r2SCAN on HSE06 geometries run on C (Fd-3m, no. 227), substitutional lithium atom, charge +1, spin 1, about C3v symmetry, nucleus: C with 4 C at 1.54 to 1.57 Å, 4.45 Å from the atom with the most spin, mean of 3 alike (remark: may be spin-contaminated; in a test radical the isotropic part was over 25% off the all-electron value) finished: isotropic ¹³C hyperfine coupling a = -8.03 MHz, axial ¹³C hyperfine coupling b (A∥ = a + 2b) = -1.65 MHz
DFT-HSE06 run on 4H-SiC, pair made of silicon-site gallium and silicon-site vanadium, 4H polytype, charge -1, spin 1/2, on the hexagonal site of Si and the quasi-cubic site of Si, about Cs symmetry, nucleus: C with 3 Si at 1.86 to 1.88 Å and 1 V at 1.98 Å, 1.98 Å from the atom with the most spin finished: isotropic ¹³C hyperfine coupling a = -18.6 MHz, axial ¹³C hyperfine coupling b (A∥ = a + 2b) = -0.89 MHz, net spin on the atom (in its Voronoi cell) = -0.013 electrons, net s spin on the atom (in its PAW sphere) = -0.003 electrons, net p spin on the atom (in its PAW sphere) = -0.017 electrons